Compound, Case, Method, Remark, "Energy of the initial state relative to the neutral dangling bond alone, H2 in the gas and a hole at the valence edge of Si0.25Ge0.75 [eV]", "Energy of the transition state relative to the neutral dangling bond alone, H2 in the gas and a hole at the valence edge of Si0.25Ge0.75 [eV]", "Energy of the final state relative to the neutral dangling bond alone, H2 in the gas and a hole at the valence edge of Si0.25Ge0.75 [eV]"
"Ge dangling bond with two Ge and one Si back-bond near the SiO₂/Si₀.₂₅Ge₀.₇₅(001) interface, the Si₀.₂₅Ge₀.₇₅ relaxed", "0.5 Å into the Si0.25Ge0.75 from interface 2, total charge +1, reaction: Ge-H + H on an anion → bare Ge + H2", HSE, one path at one site in one model; this method missed its lab check, 0.22, 0.87, 0.49